Task: estimate the r2SCAN on r2SCAN+rVV10 geometries result for a C atom (bonded to 3 H and Al; one of 3 alike) of intact adsorbed AlMe3 on amorphous SiO2 with 4.1 Si-CH3 per nm² (coverage 0.69 per nm²) (remark: one small patch, and a learned potential made the glass; at best metastable, as a reacted form is lower).
Answer: atoms-in-molecules (AIM) charge on C in the ground state -0.69 e, Bader charge on C in the core-hole state, including the charge of the hole -1.33 e, screening electrons gained by the adsorbate with the core hole (Bader count, which overstates charge transfer) 0.06 and spread of the C 1s initial-state shifts across like atoms (highest minus lowest) 0.13 eV